Task: estimate the r2SCAN meta-GGA result for C₅Si₃ [#8].
Answer: mean distance between the carbon site and the 4 closest atoms 1.789 Å